{"compound": "InGaZnO₄ in the amorphous phase", "system": "O atom (bonded to 2 In and 2 Ga; 3.22 Å from the defect) at interstitial H (charge +1; as a hydroxyl; nearest metals Zn at 2.2 Å, In at 2.6 Å, Ga at 2.7 Å, In at 2.8 Å and Ga at 2.9 Å)", "method": "r2SCAN", "remark": "such values missed their lab check; a learned potential made the glass", "quadrupole coupling C_Q of ¹⁷O [MHz]": 3.22, "field-gradient asymmetry η": 0.22}
{"compound": "amorphous indium zinc oxide with an atomic In:Zn ratio of 1:1", "system": "O atom (bonded to 3 In and 1 Zn; 2.82 Å from the defect) at an O vacancy holding one H (charge +1; as H on metal; the missing O was bonded to 1 In and 3 Zn; nearest metals Zn at 1.7 Å, In at 2.2 Å, Zn at 2.4 Å, Zn at 2.5 Å and In at 3.3 Å)", "method": "HSE06 on r2SCAN geometries", "remark": "such values missed their lab check; a learned potential made the glass", "quadrupole coupling C_Q of ¹⁷O [MHz]": 2.57}
{"compound": "non-crystalline In–Ga–Zn oxide with [In]:[Ga]:[Zn] = 5:1:3", "system": "O atom (bonded to 3 In and 1 Zn; 3.82 Å from the defect) at interstitial H (charge -1; as a hydroxyl; nearest metals In at 2.4 Å, In at 2.6 Å, In at 2.6 Å, Ga at 2.7 Å and In at 3.0 Å)", "method": "r2SCAN", "remark": "such values missed their lab check; a learned potential made the glass; the structure isn't a minimum in HSE06; it may ionize in a larger cell; metals trap two of the electrons, and in HSE06 such forms are almost never as stable as charge +1", "quadrupole coupling C_Q of ¹⁷O [MHz]": -1.66, "field-gradient asymmetry η": 0.29}
{"compound": "amorphous In-Ga oxide (In:Ga = 1:5)", "system": "O atom (bonded to 1 In and 2 Ga; 3.01 Å from the defect) at an O vacancy holding one H (charge +1; as H on metal; the missing O was bonded to 1 In and 3 Ga; nearest metals Ga at 2.0 Å, In at 2.3 Å, Ga at 2.4 Å, Ga at 2.9 Å and In at 3.6 Å)", "method": "r2SCAN", "remark": "such values missed their lab check; a learned potential made the glass", "quadrupole coupling C_Q of ¹⁷O [MHz]": 5.40, "field-gradient asymmetry η": 0.23}